Simulation summary

* Ba3LaS4 in P2/c, neutral Ba vacancy (site 2 of 3), 32-atom cell: r2SCAN mean outward NN displacement Δr around the defect 0.102 Å, greatest distance moved by any host atom 0.145 Å
* Rh5Pt2 in I4/mmm, neutral Rh vacancy (site 2 of 3), 35-atom cell: r2SCAN mean outward NN displacement Δr around the defect -0.033 Å, greatest distance moved by any host atom 0.050 Å
* NbNi7 in P-6m2, neutral Ni vacancy (site 1 of 3), 24-atom cell: r2SCAN mean outward NN displacement Δr around the defect -0.013 Å, greatest distance moved by any host atom 0.020 Å
* K2VFCl4 in P4/mmm, neutral K vacancy, 32-atom cell: r2SCAN mean outward NN displacement Δr around the defect 0.007 Å, greatest distance moved by any host atom 0.213 Å